Computed values

r²SCAN run on interstitial O near the interface of Al2O3 on Al0.25Ga0.75N(0001), 0.5 Å into the Al0.25Ga0.75N from interface 1, the Ga face, (0001), of Al0.25Ga0.75N against Al2O3, bonded to 1 Al + 3 Ga at charge +2, bonded to 1 Al + 2 Ga at charge -2 (remark: one site in one model; includes a wider rearrangement of the stack; the defect moves or rebonds away from this site; the same calculation in HSE06 missed its lab check) finished: trap energy ET − EV for the +2/+1 transition, with respect to the Al0.25Ga0.75N valence band = 0.43 eV, trap energy ET − EV for the +1/0 transition, with respect to the Al0.25Ga0.75N valence band = 0.71 eV
TASK run on a Ga dangling bond (backed by three N) with added O near the interface of SiO2 on the polar faces of Al0.25Ga0.75N, 0.6 Å into the Al0.25Ga0.75N from interface 1, the metal face, (0001), of Al0.25Ga0.75N against SiO2 (remark: one site in one model; a metastable level in HSE06; a lower structure may be missing; the passivant also bonds to other atoms; the passivant doesn't stay bonded at the defect; the defect moves or rebonds away from this site; the same calculation in HSE06 missed its lab check) finished: trap energy ET − EV for the +1/0 transition, with respect to the Al0.25Ga0.75N valence band = 0.49 eV
TASK run on N_3≡As configuration, As substituting for the dangling-bond Si, near the interface of Si3N4 on the polar Al0.25Ga0.75N faces, 1.0 Å inside the a-Si3N4 layer, measured from interface 2 with the N-face (000-1) of Al0.25Ga0.75N (remark: one site in one model; one charge is only metastable; the glass itself may hold the carrier; includes a wider rearrangement of the stack; the same calculation in HSE06 missed its lab check) finished: trap energy ET − EV for the +1/0 transition, with respect to the Al0.25Ga0.75N valence band = 0.06 eV